Calculated properties

At the r²SCAN+rVV10 level, a free-standing (011) slab of polar orthorhombic (Pca21) HfO2 with 8 cation layers (spontaneous polarization along c, positive termination gains 2 F⁻ and negative termination has 2 O swapped for F, both per 37 Å²) (remark: not checked against measurements; it may have no barrier to the lower form; only metastable) shows an avg. F bond length (F CN = 2, negative polar face) of 2.19 Å, a mean Bader charge on F atoms coordinated to 2 cations on the negatively poled surface of -0.78 e, an avg. F bond length (F CN = 3, negative polar face) of 2.32 Å, a mean Bader charge on F atoms coordinated to 3 cations on the negatively poled surface of -0.81 e, an avg. O bond length (O CN = 2, negative polar face) of 1.99 Å and a mean Bader charge on O atoms coordinated to 2 cations on the negatively poled surface of -1.25 e.

According to r²SCAN+rVV10, a free-standing (110) film of 4 cation layers cut from tetragonal (P42/nmc) ZrO2 (indexed on a 3.6 × 3.6 × 5.2 Å cell, with 2 × (O replaced by 2 F) on each face per 26 Å² cell) (remark: not checked against measurements; the film left that phase as it relaxed, and what it became depends on the search) has an average surface M–F_2c bond length of 2.11 Å, an average Bader charge on surface F atoms bonded to 2 cations of -0.75 e, an average surface M–O_3c bond length of 2.07 Å and an average Bader charge on surface O atoms bonded to 3 cations of -1.29 e.